Relaxed structures from a DFT study of these cases:
- a Ga vacancy with added H near the interface of amorphous HfO2 on amorphous InGaZnO4
- a Ga vacancy near the interface of amorphous HfO2 on amorphous InGaZnO4

They can include metastable forms and reference structures, such as a clean host or a free molecule. Learned potentials proposed many of the starting structures, and made any amorphous part.

A periodic cell (Ga19Hf40In20O160Zn20, charge -2, net moment 1 μB), relaxed in HSE06:
259
Lattice="11 0 0 0 11 0 0 0 26.3517" pbc="T T T"
O 7.875 1.084 0.06
O 6.007 8.404 0.121
In 1.669 9.316 0.268
O 4.308 5.725 0.432
O 5.151 0.099 0.471
Ga 0.789 4.321 0.708
O 3.39 8.286 0.661
In 9.566 2.07 0.947
O 10.3 5.569 0.853
Zn 5.164 2.029 1.037
O 0.139 7.942 1.147
O 7.602 9.807 1.518
Zn 6.897 7.439 1.591
O 7.12 5.386 1.695
In 4.827 9.576 1.811
In 1.828 1.046 1.91
In 9.637 9.506 1.89
O 0.689 10.285 1.866
O 0.664 2.823 1.97
O 1.77 5.366 1.971
Zn 7.225 0.609 2.091
O 3.574 2.18 2.229
Ga 8.942 5.503 2.225
In 3.576 6.615 2.174
O 8.697 7.431 2.319
O 6.545 2.418 2.4
Ga 0.609 6.776 2.508
O 9.209 0.868 2.698
O 9.174 3.664 2.655
O 3.172 10.485 2.742
O 5.283 7.753 2.781
Zn 2.918 3.812 2.934
Zn 6.145 4.211 3
O 1.952 7.842 3.117
O 5.793 10.852 3.424
O 4.442 4.955 3.496
O 10.401 5.927 3.63
Ga 1.658 9.654 3.566
Zn 4.168 0.936 3.741
In 0.038 3.84 3.792
Zn 8.114 2.441 3.885
O 10.18 9.287 3.932
O 1.161 0.622 4.091
O 1.921 4.065 4.582
O 7.567 6.011 4.566
In 9.026 7.612 4.565
In 10.153 0.327 4.651
In 5.69 7.204 4.756
Ga 6.738 10.404 4.918
O 6.704 3.308 5.024
O 3.59 6.899 5.044
O 7.181 8.667 4.999
O 8.111 0.697 5.247
O 10.162 2.662 5.22
O 2.258 9.579 5.33
O 3.676 1.739 5.42
In 3.522 4.906 5.595
Ga 7.171 4.831 5.932
In 1.988 0.575 6.135
Zn 5.377 2.167 6.104
Ga 2.928 8.14 6.195
O 5.545 5.63 6.331
O 5.875 0.14 6.375
O 9.818 7.526 6.493
O 10.972 10.7 6.526
O 4.689 8.575 6.753
Ga 10.615 3.137 6.953
Ga 7.7 1.051 7.103
Zn 0.153 8.789 7.213
O 8.252 4.905 7.409
O 1.732 7.567 7.443
O 0.006 4.848 7.472
O 0.971 1.98 7.582
O 3.155 4.58 7.607
Ga 4.752 10.211 7.604
O 6.47 2.335 7.722
Ga 9.626 6.154 7.672
Zn 5.52 7.078 7.677
O 9.173 2.254 7.777
O 2.991 10.696 7.834
O 8.472 10.666 7.999
Zn 1.639 5.75 8.184
In 10.375 0.493 8.453
O 7.138 7.404 8.629
In 7.854 3.533 9.016
O 5.831 10.569 9.015
Zn 2.094 2.344 9.066
O 0.347 9.726 9.069
Ga 4.205 4.647 9.207
O 4.474 6.543 9.196
In 7.552 9.294 9.212
O 9.971 6.799 9.326
Zn 5.596 1.508 9.468
Ga 2.21 9.883 9.508
O 3.965 2.79 9.556
O 6.085 4.577 9.894
O 3.842 9.041 9.899
O 2.494 5.487 10.175
O 2.164 0.554 10.34
O 10.094 1.231 10.368
O 7.245 2.047 10.374
In 6.277 6.664 10.459
Ga 3.192 7.308 10.501
O 1.608 8.287 10.652
O 9.042 9.521 10.701
O 1.409 2.966 10.839
O 8.954 4.108 10.823
Ga 9.516 5.878 10.815
Ga 10.869 8.879 10.913
O 6.438 8.839 11.064
Ga 4.937 9.964 11.11
O 5.096 0.778 11.289
In 8.441 0.692 11.406
Zn 0.66 1.126 11.449
In 3.438 1.921 11.485
Ga 1.576 4.643 11.601
O 8.014 6.603 11.611
O 0.095 5.786 11.728
Zn 6.969 3.427 11.793
O 4.545 6.79 11.838
O 0.169 10.224 12.266
O 3.223 3.875 12.545
In 8.166 8.658 12.495
O 10.271 8.045 12.667
In 9.927 3.406 12.789
O 4.182 9.555 12.759
Ga 4.261 5.337 12.905
O 8.202 2.236 12.952
O 6.017 4.508 13.082
O 7.845 10.672 13.096
O 0.249 1.784 13.25
O 2.882 1.243 13.375
O 2.256 6.437 13.449
O 0.797 4.291 13.474
Zn 5.225 8.168 13.47
Zn 7.483 5.913 13.609
O 9.242 5.075 13.819
Hf 0.244 6.496 13.77
O 6.996 7.744 13.893
Zn 10.961 10.891 14.025
Hf 2.019 2.82 14.188
Zn 3.565 10.611 14.169
Hf 7.82 0.98 14.696
O 4.411 5.679 14.71
O 6.185 2.295 15.141
O 1.147 8.013 15.089
O 9.467 0.095 15.332
O 4.446 8.299 15.312
Hf 5.566 4.196 15.376
Hf 2.91 6.963 15.371
O 9.154 2.576 15.572
O 3.631 2.982 15.643
O 7.226 5.263 15.629
O 0.998 10.897 15.64
O 10.519 6.01 15.689
O 1.019 2.532 15.842
O 6.541 10.859 15.876
Hf 9.145 4.543 15.979
O 3.96 10.78 16.013
O 2.071 5.262 16.169
Hf 4.947 1.358 16.516
Hf 10.568 1.299 16.636
Hf 5.675 9.14 16.695
Hf 1.004 9.371 16.875
O 7.353 8.057 16.967
O 2.3 7.685 17.301
Hf 2.091 3.422 17.357
O 10.897 4.165 17.426
O 5.481 4.272 17.371
Hf 0.628 6.208 17.415
O 10.568 7.981 17.364
O 8.37 4.731 17.837
O 10.451 10.5 17.843
O 4.979 7.406 17.854
Hf 6.618 6.108 18.064
O 6.041 1.49 18.152
O 9.411 1.917 18.212
O 3.609 2.246 18.162
Hf 8.866 8.665 18.211
O 2.269 10.134 18.254
O 1.14 1.854 18.375
O 5.098 9.902 18.549
O 2.088 5.036 18.698
O 7.922 10.374 18.677
Hf 3.474 8.46 19.011
Hf 5.267 3.226 19.211
Hf 9.816 3.782 19.169
O 7.991 7.12 19.223
O 10.573 5.952 19.273
Hf 2.554 0.776 19.546
Hf 9.575 0.418 19.58
O 5.753 5.31 19.681
Hf 6.283 0.192 19.809
O 1.609 7.737 19.787
O 9.88 8.729 20.051
O 4.546 1.265 20.348
O 6.842 2.563 20.263
O 8.604 4.738 20.445
Hf 1.318 5.702 20.421
O 0.429 0.107 20.531
O 2.963 9.923 20.592
O 9.681 2.186 20.666
O 0.391 3.947 20.702
O 4.215 7.586 20.683
O 4.122 3.806 20.793
Hf 9.204 6.649 20.856
O 8.079 0.16 20.989
Hf 0.697 9.084 21.05
O 2.23 1.907 21.289
O 5.962 9.861 21.477
Hf 4.615 5.705 21.577
Hf 0.341 2.173 21.813
Hf 7.574 3.607 21.789
O 0.081 6.928 21.783
O 7.908 7.764 21.911
O 2.503 5.902 22.016
Hf 4.125 9.203 22.24
Hf 4.086 2.303 22.292
O 6.438 5.216 22.272
Hf 7.881 9.727 22.409
O 2.01 8.667 22.598
O 10.046 9.505 22.596
O 4.02 0.213 22.833
O 8.836 5.46 22.816
O 6.137 2.451 22.907
O 5.029 7.374 23.106
O 8.752 2.774 23.23
O 4.09 4.253 23.21
O 0.561 0.767 23.439
Hf 1.479 6.94 23.447
O 0.38 3.338 23.493
Hf 7.184 6.691 23.569
O 8.477 0.059 24.038
O 7.189 8.744 24.126
O 3.191 2.084 24.273
Hf 9.655 4.366 24.32
Hf 10.372 10.378 24.389
Hf 7.313 1.957 24.536
O 3.915 9.265 24.496
O 6.086 0.303 24.584
O 0.042 5.985 24.583
O 2.899 6.338 24.708
Hf 4.087 0.232 24.865
O 5.829 5.835 24.903
O 0.58 8.602 24.917
Hf 1.151 2.037 24.969
Hf 3.918 4.352 25.166
O 8.461 6.388 25.199
Hf 4.53 7.422 25.31
O 8.102 3.657 25.463
O 5.445 3.091 25.789
Hf 7.244 10.018 25.79
O 10.778 0.76 25.921
O 10.649 3.287 25.922
Hf 10.115 7.244 25.862
O 9.265 9.223 25.912
O 2.167 3.684 25.983
O 2.345 0.365 26.119
Zn 6.715 4.745 26.272

A periodic cell (Ga19Hf40In20O160Zn20, charge -3), relaxed in HSE06:
259
Lattice="11 0 0 0 11 0 0 0 26.3517" pbc="T T T"
O 7.867 1.074 0.058
O 6.011 8.392 0.115
In 1.682 9.304 0.26
O 4.315 5.713 0.432
O 5.155 0.085 0.458
Ga 0.802 4.321 0.702
O 3.399 8.273 0.657
O 10.301 5.559 0.838
In 9.547 2.09 0.934
Zn 5.182 2.016 1.032
O 0.15 7.932 1.134
O 7.591 9.803 1.518
Zn 6.901 7.432 1.59
O 7.12 5.38 1.699
In 4.839 9.568 1.808
O 0.697 10.277 1.842
In 1.827 1.042 1.905
In 9.64 9.517 1.869
O 0.679 2.829 1.963
O 1.775 5.368 1.963
Zn 7.239 0.606 2.105
O 3.584 2.168 2.207
Ga 8.946 5.497 2.211
In 3.587 6.604 2.184
O 8.708 7.427 2.292
O 6.562 2.414 2.388
Ga 0.616 6.777 2.5
O 9.178 3.654 2.634
O 9.228 0.846 2.665
O 3.179 10.473 2.723
O 5.295 7.748 2.779
Zn 2.93 3.792 2.931
Zn 6.152 4.199 3.013
O 1.958 7.841 3.103
O 5.793 10.85 3.419
O 4.442 4.942 3.486
O 10.403 5.922 3.611
Ga 1.659 9.652 3.553
Zn 4.163 0.924 3.733
In 0.051 3.845 3.775
Zn 8.139 2.454 3.914
O 10.2 9.278 3.899
O 1.182 0.627 4.053
In 9.038 7.614 4.546
In 10.164 0.33 4.613
O 1.929 4.064 4.568
O 7.57 6.016 4.558
In 5.7 7.226 4.767
Ga 6.751 10.412 4.909
O 6.692 3.315 5.011
O 3.599 6.908 5.011
O 7.203 8.677 4.97
O 8.116 0.706 5.229
O 10.135 2.665 5.172
O 2.261 9.577 5.312
O 3.686 1.739 5.401
In 3.519 4.922 5.588
Ga 7.162 4.835 5.924
In 1.991 0.567 6.131
Zn 5.373 2.157 6.116
Ga 2.937 8.142 6.181
O 5.547 5.649 6.327
O 5.905 0.133 6.377
O 9.828 7.521 6.464
O 10.957 10.739 6.457
O 4.71 8.572 6.724
Ga 10.612 3.119 6.913
Ga 7.71 1.034 7.106
Zn 0.159 8.79 7.207
O 0.023 4.835 7.371
O 8.247 4.882 7.389
O 1.74 7.536 7.399
O 0.984 1.996 7.544
O 3.162 4.593 7.593
Ga 9.635 6.117 7.613
Ga 4.783 10.201 7.605
O 6.471 2.317 7.724
O 9.17 2.251 7.743
Zn 5.528 7.09 7.689
O 3.038 10.709 7.791
O 8.488 10.655 8.012
Zn 1.621 5.744 8.177
In 10.4 0.497 8.44
O 7.14 7.43 8.64
O 0.427 9.775 8.906
In 7.861 3.516 9.022
O 5.848 10.547 9.034
Zn 2.082 2.352 9.06
Ga 4.216 4.663 9.185
O 4.466 6.559 9.199
O 9.969 6.694 9.27
In 7.62 9.291 9.269
Zn 5.59 1.508 9.478
Ga 2.181 9.924 9.489
O 3.964 2.825 9.554
O 6.093 4.591 9.858
O 3.797 9.049 9.894
O 2.458 5.532 10.157
O 2.187 0.622 10.252
O 10.068 1.305 10.318
O 7.243 2.035 10.389
In 6.266 6.669 10.454
Ga 3.148 7.332 10.511
O 1.556 8.319 10.689
O 1.388 3.001 10.834
O 8.922 4.112 10.846
Ga 9.495 5.888 10.8
O 9.118 9.499 10.79
O 6.441 8.849 11.072
Ga 4.933 9.977 11.077
O 5.06 0.791 11.276
In 8.49 0.684 11.417
Zn 0.638 1.109 11.432
Ga 10.94 8.895 11.353
In 3.402 1.943 11.471
Ga 1.561 4.673 11.587
O 7.992 6.601 11.61
O 0.057 5.774 11.742
Zn 6.985 3.407 11.811
O 4.527 6.797 11.835
O 0.321 10.392 12.283
O 3.194 3.908 12.534
In 8.138 8.647 12.54
O 4.178 9.572 12.737
In 9.94 3.429 12.758
O 10.177 7.946 12.841
Ga 4.263 5.337 12.897
O 8.222 2.228 12.964
O 6.011 4.496 13.087
O 7.821 10.675 13.1
O 0.26 1.878 13.305
O 2.906 1.294 13.384
Zn 5.185 8.165 13.45
O 0.797 4.354 13.509
O 2.235 6.503 13.462
Zn 7.472 5.904 13.611
Hf 0.204 6.465 13.819
O 9.204 5.034 13.858
O 6.944 7.719 13.906
Zn 10.991 10.913 14.018
Zn 3.564 10.646 14.134
Hf 1.97 2.843 14.185
Hf 7.823 0.979 14.696
O 4.391 5.669 14.705
O 6.18 2.294 15.146
O 1.119 7.994 15.16
O 9.47 0.091 15.327
O 4.434 8.295 15.31
Hf 5.538 4.187 15.383
Hf 2.897 6.963 15.369
O 9.129 2.557 15.614
O 3.633 2.986 15.674
O 7.194 5.271 15.675
O 10.469 6.003 15.732
O 0.988 10.905 15.673
O 1.022 2.53 15.873
O 6.542 10.855 15.883
Hf 9.113 4.524 15.998
O 3.959 10.78 15.99
O 2.053 5.261 16.17
Hf 4.94 1.353 16.515
Hf 10.56 1.287 16.632
Hf 5.669 9.136 16.679
Hf 0.999 9.364 16.884
O 7.353 8.061 16.964
O 2.308 7.682 17.325
Hf 2.096 3.417 17.368
O 10.896 4.162 17.446
O 5.461 4.268 17.383
Hf 0.622 6.206 17.416
O 10.565 7.979 17.395
O 8.356 4.705 17.866
O 4.984 7.404 17.855
O 10.442 10.495 17.857
Hf 6.615 6.1 18.049
O 6.041 1.487 18.155
O 9.418 1.91 18.231
O 3.611 2.231 18.175
Hf 8.859 8.664 18.214
O 2.273 10.134 18.261
O 1.146 1.86 18.41
O 5.095 9.902 18.541
O 2.094 5.039 18.705
O 7.919 10.374 18.686
Hf 3.474 8.458 19.008
Hf 5.271 3.222 19.212
Hf 9.817 3.774 19.177
O 7.99 7.112 19.219
O 10.574 5.951 19.284
Hf 2.559 0.776 19.545
Hf 9.574 0.414 19.59
O 5.755 5.307 19.682
Hf 6.281 0.186 19.805
O 1.608 7.738 19.801
O 9.873 8.725 20.064
O 6.849 2.564 20.264
O 4.554 1.262 20.358
Hf 1.319 5.7 20.421
O 0.426 0.103 20.544
O 8.614 4.737 20.462
O 2.966 9.918 20.598
O 9.676 2.184 20.686
O 0.398 3.941 20.709
O 4.217 7.58 20.683
O 4.122 3.801 20.792
Hf 9.204 6.652 20.854
O 8.072 0.16 20.996
Hf 0.696 9.08 21.056
O 2.237 1.899 21.296
O 5.961 9.851 21.476
Hf 4.619 5.7 21.569
Hf 0.348 2.168 21.812
Hf 7.579 3.602 21.791
O 0.079 6.925 21.792
O 7.905 7.76 21.913
O 2.506 5.899 22.017
Hf 4.126 9.195 22.236
Hf 4.09 2.297 22.29
O 6.44 5.211 22.27
Hf 7.88 9.725 22.412
O 2.01 8.663 22.602
O 10.041 9.502 22.602
O 4.019 0.205 22.831
O 8.835 5.458 22.831
O 6.136 2.448 22.907
O 5.033 7.366 23.107
O 4.092 4.25 23.207
O 8.74 2.777 23.251
O 0.565 0.761 23.441
Hf 1.48 6.934 23.446
O 0.377 3.332 23.493
Hf 7.185 6.686 23.569
O 8.475 0.055 24.041
O 7.192 8.739 24.128
O 3.198 2.08 24.271
Hf 9.656 4.362 24.329
Hf 10.369 10.379 24.392
Hf 7.299 1.961 24.547
O 3.914 9.255 24.497
O 6.085 0.297 24.573
O 0.041 5.983 24.582
O 2.901 6.328 24.709
Hf 4.086 0.223 24.86
O 5.83 5.82 24.9
O 0.577 8.6 24.913
Hf 1.154 2.032 24.969
Hf 3.929 4.344 25.162
O 8.455 6.382 25.208
Hf 4.532 7.412 25.311
O 8.121 3.643 25.5
O 5.463 3.074 25.775
Hf 7.237 10.017 25.79
O 10.771 0.766 25.917
O 10.664 3.285 25.919
Hf 10.113 7.241 25.862
O 9.264 9.224 25.918
O 2.176 3.68 25.977
O 2.342 0.359 26.105
Zn 6.721 4.745 26.276

A periodic cell (Ga19Hf40In20O160Zn20, charge -3), relaxed in HSE06:
259
Lattice="11 0 0 0 11 0 0 0 26.3517" pbc="T T T"
O 7.87 1.083 0.062
O 6.012 8.404 0.13
In 1.692 9.314 0.258
O 4.322 5.713 0.436
O 5.169 0.091 0.456
Ga 0.795 4.332 0.712
O 3.4 8.273 0.657
O 10.301 5.568 0.844
In 9.544 2.1 0.937
Zn 5.181 2.022 1.032
O 0.161 7.935 1.138
O 7.602 9.805 1.522
Zn 6.902 7.435 1.599
O 7.121 5.385 1.704
In 4.837 9.563 1.798
O 0.693 10.281 1.835
In 1.822 1.042 1.901
In 9.645 9.521 1.868
O 0.684 2.832 1.971
O 1.778 5.37 1.969
Zn 7.237 0.608 2.09
O 3.584 2.157 2.205
Ga 8.945 5.494 2.211
In 3.588 6.599 2.189
O 8.714 7.425 2.285
O 6.573 2.414 2.368
Ga 0.615 6.775 2.504
O 9.181 3.654 2.641
O 9.226 0.858 2.677
O 3.174 10.466 2.71
O 5.29 7.744 2.787
Zn 2.914 3.788 2.902
Zn 6.16 4.189 3.003
O 1.959 7.837 3.105
O 5.789 10.845 3.395
O 4.444 4.909 3.47
Ga 1.659 9.645 3.548
O 10.405 5.914 3.614
Zn 4.151 0.909 3.728
In 0.043 3.832 3.79
Zn 8.146 2.42 3.899
O 10.203 9.263 3.894
O 1.184 0.593 4.063
O 7.566 5.988 4.541
In 9.037 7.594 4.53
In 10.168 0.303 4.626
O 1.929 4.028 4.558
In 5.69 7.196 4.769
Ga 6.755 10.375 4.865
O 6.696 3.271 4.993
O 3.583 6.84 4.989
O 7.203 8.643 4.951
O 8.12 0.653 5.225
O 10.151 2.616 5.177
O 2.279 9.538 5.303
O 3.677 1.699 5.408
In 3.538 4.851 5.568
Ga 7.166 4.796 5.894
In 1.993 0.51 6.138
Zn 5.382 2.106 6.091
Ga 2.919 8.076 6.149
O 5.89 0.076 6.328
O 5.545 5.594 6.304
O 9.837 7.462 6.44
O 10.963 10.674 6.468
O 4.705 8.494 6.687
Ga 10.622 3.038 6.927
Ga 7.705 0.937 7.099
Zn 0.149 8.726 7.215
O 0.032 4.762 7.362
O 8.255 4.813 7.354
O 1.744 7.469 7.392
O 0.992 1.913 7.567
O 3.177 4.488 7.571
Ga 9.646 6.046 7.569
Ga 4.789 10.132 7.551
O 6.47 2.229 7.699
O 9.175 2.163 7.741
Zn 5.489 7.014 7.684
O 3.041 10.622 7.796
O 8.497 10.565 8.002
Zn 1.646 5.654 8.134
In 10.393 0.421 8.459
O 7.103 7.351 8.635
O 0.43 9.696 8.926
In 7.807 3.419 8.959
O 5.862 10.459 8.961
Zn 2.128 2.161 9.08
Ga 4.211 4.53 9.169
O 4.422 6.451 9.172
O 9.951 6.66 9.221
In 7.59 9.215 9.257
Zn 5.57 1.362 9.484
Ga 2.204 9.795 9.47
O 3.974 2.683 9.575
O 6.062 4.501 9.822
O 3.807 8.934 9.94
O 2.443 5.392 10.143
O 2.216 0.454 10.298
O 10.08 1.214 10.357
O 7.231 1.912 10.35
In 6.225 6.589 10.437
Ga 3.14 7.205 10.498
O 8.849 4.012 10.744
Ga 9.433 5.785 10.686
O 1.54 8.177 10.659
O 1.411 2.8 10.834
O 9.112 9.434 10.77
O 6.431 8.755 11.079
Ga 4.883 9.818 11.208
O 5.09 0.626 11.294
Ga 10.954 8.81 11.338
In 8.468 0.585 11.416
Zn 0.652 0.933 11.456
In 3.429 1.746 11.54
Ga 1.602 4.464 11.525
O 10.956 5.427 11.638
O 7.973 6.49 11.56
Zn 7.014 3.3 11.75
O 4.48 6.651 11.809
O 0.293 10.26 12.364
O 3.278 3.745 12.505
In 8.158 8.579 12.504
In 9.986 3.317 12.588
O 10.174 7.763 12.726
Ga 4.402 5.147 12.823
O 8.251 2.166 12.926
O 4.177 9.412 12.856
O 6.097 4.4 13.04
O 7.846 10.603 13.131
O 0.252 1.808 13.29
O 0.96 4.255 13.403
O 2.884 1.087 13.458
Zn 7.54 5.784 13.535
Hf 0.076 6.19 13.649
Zn 5.305 8.119 13.565
O 1.954 6.704 13.658
O 9.287 4.876 13.814
O 7.056 7.601 13.88
Zn 10.996 10.9 14.085
Hf 2 2.698 14.194
Zn 3.166 10.26 14.297
O 4.33 5.615 14.601
Hf 7.826 0.984 14.699
O 6.159 2.316 15.145
O 1.94 8.888 15.121
O 9.473 0.129 15.359
Hf 5.543 4.215 15.407
Hf 2.927 7.073 15.37
O 4.661 8.132 15.419
O 7.246 5.214 15.553
O 10.54 6.098 15.648
O 9.071 2.591 15.654
O 3.6 2.954 15.681
O 0.982 0.18 15.766
O 0.942 2.716 15.85
O 6.58 10.899 15.917
Hf 9.152 4.56 15.991
O 4.048 10.674 16.082
O 2.076 5.368 16.224
Hf 4.93 1.334 16.494
Hf 10.533 1.399 16.663
Hf 5.692 9.2 16.754
Hf 1.127 9.538 16.89
O 7.393 8.116 16.998
Hf 2.091 3.5 17.346
O 2.269 7.71 17.328
O 10.647 8.111 17.256
O 10.863 4.26 17.448
O 5.468 4.372 17.386
Hf 0.631 6.283 17.44
O 8.355 4.827 17.835
O 10.434 10.599 17.897
O 5 7.483 17.968
O 6.003 1.529 18.149
Hf 6.638 6.202 18.13
O 3.594 2.313 18.199
Hf 8.937 8.765 18.188
O 9.389 2.019 18.282
O 2.33 10.231 18.309
O 1.132 1.95 18.399
O 5.114 9.944 18.643
O 2.079 5.089 18.73
O 7.931 10.43 18.703
Hf 3.487 8.511 19.06
Hf 5.265 3.278 19.203
Hf 9.806 3.867 19.194
O 8.028 7.222 19.238
O 10.578 6.043 19.287
Hf 9.561 0.504 19.61
Hf 2.556 0.881 19.572
O 5.763 5.377 19.718
Hf 6.277 0.239 19.825
O 1.623 7.799 19.825
O 9.927 8.777 20.046
O 6.845 2.614 20.251
O 4.546 1.318 20.376
O 8.581 4.827 20.446
Hf 1.323 5.763 20.441
O 0.413 0.203 20.569
O 2.933 9.983 20.645
O 9.63 2.284 20.737
O 0.374 4.013 20.718
O 4.216 7.644 20.731
O 4.139 3.85 20.8
Hf 9.221 6.729 20.86
O 8.073 0.208 21.02
Hf 0.721 9.163 21.078
O 2.231 1.987 21.321
O 5.961 9.91 21.516
Hf 4.633 5.739 21.595
Hf 0.332 2.233 21.831
Hf 7.612 3.624 21.785
O 0.09 6.978 21.811
O 7.913 7.806 21.929
O 2.515 5.939 22.03
Hf 4.099 2.348 22.301
O 6.455 5.231 22.286
Hf 4.123 9.242 22.264
Hf 7.87 9.771 22.431
O 2.016 8.706 22.633
O 10.054 9.547 22.6
O 4.009 0.254 22.848
O 8.852 5.481 22.831
O 6.152 2.482 22.901
O 5.047 7.393 23.127
O 4.103 4.288 23.216
O 8.745 2.812 23.28
O 0.561 0.803 23.446
O 0.384 3.378 23.513
Hf 1.482 6.971 23.46
Hf 7.198 6.705 23.573
O 8.481 0.081 24.053
O 7.202 8.759 24.146
O 3.208 2.129 24.292
Hf 9.648 4.401 24.356
Hf 10.375 10.408 24.397
O 3.932 9.288 24.508
O 6.093 0.321 24.57
Hf 7.298 1.992 24.557
O 0.051 6.01 24.599
O 2.906 6.351 24.719
Hf 4.094 0.26 24.87
O 5.845 5.844 24.91
O 0.578 8.623 24.919
Hf 1.155 2.06 24.976
Hf 3.923 4.356 25.171
O 8.471 6.38 25.208
Hf 4.542 7.427 25.31
O 8.124 3.658 25.532
O 5.465 3.083 25.773
Hf 7.238 10.036 25.795
O 10.779 0.785 25.927
O 10.662 3.299 25.928
Hf 10.117 7.264 25.871
O 9.27 9.242 25.922
O 2.175 3.701 25.993
O 2.347 0.376 26.107
Zn 6.711 4.757 26.284
